DFT results

- SiGe in R3m: Tersoff (force field) total energy with respect to the P4322-ordered phase 0.362 meV atom⁻¹